At the HSE06 level, Cd3 Se1 Te5 Zn3 (P3m1) (at a pressure of 0.5 GPa) shows a calculated band gap Eg of 1.19 eV.

According to PBEsol, Cu1 Ga2 Pd2 Sc1 (P-3m1) has a formation enthalpy of -0.63 eV per atom.

According to LDA, Co1 Fe1 Ga1 Ti1 (F-43m) (constrained to the TiFeCoAl lattice) has a density of electronic states g(E) within roughly 0.2 eV on either side of the Fermi level of 0.179 states/eV per atom, an average vF of 2.423 10⁵ m/s and a maximum atom-resolved spin moment of 0.000 μ_B.

According to PBEsol, Ca1 O1 Te1 Zn1 (P6_3mc) has an εs of 13.5.

At the r²SCAN level, In1 N2 Sc1 (Pmn2_1) shows a lowest optical phonon frequency at Γ (imaginary shown as negative) of 100.1 1/cm, an average κL at room temperature of 38.77 W m⁻¹ K⁻¹ and a direction-averaged lattice contribution to the thermal conductivity at room temperature with every element isotopically pure of 38.91 W m⁻¹ K⁻¹.

At the r²SCAN level, NbGa (Cmcm) (remark: without LO-TO splitting) shows an ω_max(Γ) of 299 1/cm.

Experimentally, unstrained CuInSe2 (phase not stated) has a band gap of 1.05 eV (single crystal, 4.2 K, exciton ground-state line plus exciton binding energy; Se-annealed, photoluminescence). At the HSE06 level, CuInSe2 (P-4m2) (+1.5% biaxial strain in the (001) plane) shows a calculated band gap Eg of 0.58 eV.

According to HSE12s, Ge2Si3 (Cm) has a mean atomic volume of 21.1 Å³/atom.

According to HSE06, L12 Ni3In has a net magnetization of 0.35 μB per atom.

At the SevenNet-l3i5 (machine-learned potential) level, ScHfTi2O4 (P2/m) shows an incompressibility of 237 GPa.

According to PBEsol, Al1 Ge1 Ni1 (F-43m) (at a pressure of 4 GPa) has a mean atomic volume of 14.1 Å³/atom.

According to PBEsol, Cl1 I1 Li2 (I-42d) ((001)-plane biaxial strain: -1.5%) has an εs of 5.1.